Calculated properties

Formula & Symmetry & System & Theory & Remark & Result \\
\hline
β-Si3N4(0001) with 6.0 NH2 and 6.0 NH per nm² & - & surface N atom (bonded to 2 H, and to O of the adsorbate; accepting an H bond from N; 0.6 Å above the adsorbate-free surface's top heavy atom) beside reacted atomic O (turned into H2NO (with NH2 from the slab, on Si)), coverage 0.67 per nm² & r2SCAN on r2SCAN+rVV10 geometries & other products may be lower & ground-state QTAIM charge of N -0.63 e \\
silanol-terminated SiO$_{2}$ (α-cristobalite, (101) face) with 4.9 single ≡Si–OH sites per nm² & - & N atom (in C4H13N2OZr; bonded to 2 C and Zr; accepting an H bond from O; one of 2 alike) of the adsorbed product of the step O-Zr(NMe2)3* + H2O → O-Zr(NMe2)2(OH)* + HNMe2 (earlier: Zr(NMe2)4 binds at O-H and loses NMe2 as HNMe2), coverage 0.61 per nm² & r2SCAN on r2SCAN+rVV10 geometries & the product may have lower forms & ground-state QTAIM charge of N -1.31 e; Bader charge on core-ionised N, counting the hole's positive charge -1.21 e; ΔN$_{Bader}$ of the adsorbate (core-hole state minus ground state, overestimates charge transfer) 0.15; spread of the N 1s initial-state shifts across like atoms (highest minus lowest) 0.10 eV \\
bare Ru(0001) & - & N atom (in C2H6N; bonded to 2 C, and to 2 Ru of the surface) of reacted Sn(NMe2)4 (split into C6H18N3Sn (on Ru) and C2H6N (on Ru)), coverage 0.99 per nm² & r2SCAN on r2SCAN+rVV10 geometries & other products may be lower & ground-state QTAIM charge of N -1.09 e; Bader charge on core-ionised N, counting the hole's positive charge -1.13 e; ΔN$_{Bader}$ of the adsorbate (core-hole state minus ground state, overestimates charge transfer) 0.72 \\
Si$_{2}$N$_{2}$O & Cmc2$_{1}$ & $\mathrm{N_{O}}$-$\mathrm{N_{O}}$ associate, charge 0, atom: N with 1 N at 1.57 Å and 2 Si at 1.75 to 1.76 Å, part of the defect & r²SCAN & - & N Bader charge q (ground state) -1.55 e; change in N Bader charge relative to the perfect crystal 0.76 e \\
TaSi$_{2}$ & P6$_{2}$22 & N substituting for Si at the (0001) stacking fault, with a shift of 1/6[2-1-10] & r²SCAN & - & QTAIM charge of N in the site adjacent to the fault plane -1.86 e; d$_{min}$(N–X) at the site nearest the fault plane, X = any neighboring atom 1.895 angstrom; net atomic charge of N from Bader analysis, far from the fault -1.83 e; shortest bond length of N in the bulk-like region away from the fault 1.772 angstrom; relaxation volume far from the fault 2.2 Å3 \\
Mo(110), with half a layer of O in threefold hollows (2×1) & - & N atom (bonded to 2 C and Hf, and to Mo of the surface) of intact adsorbed Hf(NMe2)4, coverage 0.89 per nm² & r2SCAN on r2SCAN+rVV10 geometries & partly dissociated, with a bond stretched by over 18%; at best metastable, as a reacted form is lower & ground-state QTAIM charge of N -1.25 e; Bader charge on core-ionised N, counting the hole's positive charge -1.20 e; ΔN$_{Bader}$ of the adsorbate (core-hole state minus ground state, overestimates charge transfer) 0.47 \\
added nitrogen atom in amorphous TiSi & - & in one cell, at the most stable site, with nearby atoms Si 1.85, Ti 2.08, Ti 2.09, Ti 2.10, Ti 2.14, Ti 2.16 Å away & r²SCAN & a learned potential made the glass & Bader charge Q$_{B}$ of nitrogen -2.02 e; approximate partial volume of N 1.5 Å3; greatest distance moved by a host atom (one of the titanium atoms) 0.36 angstrom \\
AlN & - & $\mathrm{Al_{i}}$, charge -1, atom: N with 5 Al at 1.80 to 2.07 Å, 1.8 Å from the defect & r²SCAN & - & N Bader charge q (ground state) -2.56 e; change in N Bader charge relative to the perfect crystal -0.16 e \\
aminated m-HfO$_{2}$(001) with 3.8 bridging NH$_{2}$/nm² and 3.8 bridging OH/nm² & - & surface N atom (bonded to 3 H and Hf; donating 2 H bonds to O; 0.9 Å above the adsorbate-free surface's top heavy atom) beside reacted acetic acid (split into C2H3O2 (on Hf) and H (on N)), coverage 0.95 per nm² & r2SCAN on r2SCAN+rVV10 geometries & the surface is metastable, as it has a lower form; other products may be lower & ground-state QTAIM charge of N -1.31 e; Bader charge on core-ionised N, counting the hole's positive charge -1.35 e \\
bare NiAl(110) & - & N atom (bonded to H and 2 C, and to Al of the surface) of intact adsorbed HNMe2, coverage 1.08 per nm² & r2SCAN on r2SCAN+rVV10 geometries & - & ground-state QTAIM charge of N -1.31 e; Bader charge on core-ionised N, counting the hole's positive charge -1.29 e; ΔN$_{Bader}$ of the adsorbate (core-hole state minus ground state, overestimates charge transfer) 0.34 \\
GaN & - & $\mathrm{Sn_{Ga}}$-$\mathrm{V_{N}}$ associate, charge +2, atom: N with 3 Ga at 1.96 to 1.97 Å and 1 Sn at 2.10 Å, 2.1 Å from the defect & r²SCAN & the vacancy's electrons may be shared out unevenly & N Bader charge q (ground state) -1.59 e; change in N Bader charge relative to the perfect crystal 0.02 e \\
c-In$_{2}$O$_{3}$ & - & $\mathrm{N_{O}}$-$\mathrm{Sn_{In}}$ associate, charge 0, on the In site with 6 O at 2.18 Å, atom: N with 1 Sn at 2.07 Å and 3 In at 2.12 to 2.19 Å, part of the defect & r²SCAN & - & N Bader charge q (ground state) -1.51 e \\